DFT results

At the SCAN+rVV10 level, NbSn2S2Se4 (space group P3m1) (-2.4% biaxial strain in the (0001) plane) shows a volume of 23.1 Å³ per atom.